Simulation summary

ordered AlP0.5Sb0.5 in P4/mmm by r2SCAN → calculated density 4.288 g cm⁻³, average nearest-neighbor distance 2.703 Å, a 3.848 Å, cell length c 5.407 Å, ⟨d⟩ from the Al site to its 6 NNs 2.715 Å
CdBr2, two-dimensional structure, both in-plane lattice constants changed by -0.75% by PBE (remark: without LO-TO splitting) → highest optical phonon frequency at Γ 173 cm^-1